Computed values

| Crystal | System | Functional | Remark | Result |
|---|---|---|---|---|
| third transition state in the aqueous cleavage of the Si-Ge bond of Si(OH)3-GeH3 (a cluster model of SiGe) by F⁻ | 3 further explicit waters, etchant at 1 mol/L, associative path; at this point: H transfer | ωB97M-V/SMD//B3LYP-D4 | - | IAO partial charge of the central Si 1.96 e; leaving-germanium IAO charge -0.11 e |
| first transition state in the aqueous cleavage of the Si-Si bond of SiH(SiH3)2-SiH3 (a cluster model of silicon) by F⁻ | 3 further explicit waters, etchant at 1 mol/L, direct path with no adduct; at this point: Si-F forms, Si-O forms and Si-Si breaks | ωB97M-V/SMD//B3LYP-D4 | - | IAO partial charge of the central Si 0.70 e; leaving-silicon IAO charge -0.27 e |
| second transition state in the aqueous cleavage of the Si-Br bond of SiH2(SiH3)-Br (a cluster model of silicon after a halogen's etch) by HF2⁻ | 3 further explicit waters, etchant at 1 mol/L, associative path; at this point: Si-O forms and Si-Br breaks | ωB97M-V/SMD//B3LYP-D4 | - | IAO partial charge of the central Si 0.88 e; leaving-bromine IAO charge -0.89 e; Si-O Wiberg bond order (forming bond) 0.04 |
| second intermediate in the aqueous cleavage of the Si-H bond of Si(OH)3-H by OH⁻ | 3 further explicit waters, etchant at 1 mol/L, associative path; at this point: with the bond broken and a new group on the center | ωB97M-V/SMD//B3LYP-D4 | - | IAO partial charge of the central Si 1.93 e; leaving-hydrogen IAO charge -0.53 e |
| third transition state in the aqueous cleavage of the Si-Si bond of SiH2(OH)-SiH2OH (a cluster model of silicon) by HF | 3 further explicit waters, etchant at 1 mol/L, associative path; at this point: 4 H transfers | ωB97M-V/SMD//B3LYP-D4 | - | IAO partial charge of the central Si 1.41 e; leaving-silicon IAO charge 0.40 e |
| second transition state in the aqueous cleavage of the Si-Si bond of Si(SiH3)(OH)2-SiH3 (a cluster model of silicon) by water (helped by HF) | 3 further explicit waters, etchant at 1 mol/L, direct path with no adduct; at this point: 2 H transfers | ωB97M-V/SMD//B3LYP-D4 | - | IAO partial charge of the central Si 1.51 e; leaving-silicon IAO charge -0.02 e |
| fourth transition state in the aqueous cleavage of the Si-Si bond of SiH3-SiH3 (a cluster model of silicon) by F⁻ with NH4⁺ | 3 further explicit waters, etchant at 1 mol/L, its parts already together, associative path; at this point: H transfer | ωB97M-V/SMD//B3LYP-D4 | - | IAO partial charge of the central Si 1.06 e; leaving-silicon IAO charge -0.09 e |
| second intermediate in the aqueous cleavage of the Si-Si bond of Si(OH)F2-SiH3 (a cluster model of silicon) by F⁻ | 3 further explicit waters, etchant at 1 mol/L, associative path; at this point: with the bond broken and a new group on the center | ωB97M-V/SMD//B3LYP-D4 | - | IAO partial charge of the central Si 2.12 e; leaving-silicon IAO charge -0.30 e |
| third transition state in the aqueous cleavage of the Si-Ge bond of Si(GeH3)(OH)2-GeH3 (a cluster model of SiGe) by OH⁻ with N(CH3)4⁺ | 3 further explicit waters, etchant at 1 mol/L, its parts already together, associative path; at this point: H transfer | ωB97M-V/SMD//B3LYP-D4 | - | IAO partial charge of the central Si 1.58 e; leaving-germanium IAO charge -0.11 e |
| third transition state in the aqueous cleavage of the Si-As bond of Si(OH)3-AsH2 (a cluster model of arsenic-doped silicon) by OH⁻ | 3 further explicit waters, etchant at 1 mol/L, associative path; at this point: H transfer | ωB97M-V/SMD//B3LYP-D4 | - | IAO partial charge of the central Si 1.91 e; leaving-arsenic IAO charge -0.41 e |
| second intermediate in the aqueous cleavage of the Si-Si bond of Si(SiH3)(OH)2-SiH3 (a cluster model of silicon) by OH⁻ with N(CH3)4⁺ | 3 further explicit waters, etchant at 1 mol/L, its parts already together, associative path; at this point: with the bond broken and a new group on the center | ωB97M-V/SMD//B3LYP-D4 | - | IAO partial charge of the central Si 1.51 e; leaving-silicon IAO charge -0.29 e |
| second intermediate in the aqueous cleavage of the Si-Si bond of SiH(SiH3)(OH)-SiH3 (a cluster model of silicon) by water | 3 further explicit waters, in pure water, associative path; at this point: with the bond broken and a new group on the center | ωB97M-V/SMD//B3LYP-D4 | - | IAO partial charge of the central Si 1.20 e; leaving-silicon IAO charge -0.20 e |
| third intermediate in the aqueous cleavage of the Si-Si bond of Si(OH)3-SiH3 (a cluster model of silicon) by water (helped by ethylenediamine) | 3 further explicit waters, etchant at 1 mol/L, associative path; at this point: with the bond broken and a new group on the center | ωB97M-V/SMD//B3LYP-D4 | - | IAO partial charge of the central Si 1.88 e; leaving-silicon IAO charge -0.28 e |
| third transition state in the aqueous cleavage of the Si-Si bond of SiH2(OH)-SiH2BH3⁻ (a cluster model of boron-doped silicon) by OH⁻ | 3 further explicit waters, etchant at 1 mol/L, associative path; at this point: H transfer | ωB97M-V/SMD//B3LYP-D4 | continuum solvation is poor at so high a charge | IAO partial charge of the central Si 1.35 e; leaving-silicon IAO charge -0.11 e |
| TS3 for Si–Ge bond cleavage in SiH2(GeH3)-GeH3 (SiGe cluster model) by aqueous OH⁻ | 3 further explicit waters, etchant at 1 mol/L, associative path; at this point: H transfer | ωB97M-V/SMD//B3LYP-D4 | - | IAO partial charge of the central Si 0.88 e; leaving-germanium IAO charge -0.10 e |
| third transition state in the aqueous cleavage of the Si-Si bond of SiH2(OH)-Si(GeH3)3 (a cluster model of SiGe) by OH⁻ | 3 further explicit waters, etchant at 1 mol/L, associative path; at this point: H transfer | ωB97M-V/SMD//B3LYP-D4 | - | IAO partial charge of the central Si 1.35 e; leaving-silicon IAO charge -0.17 e |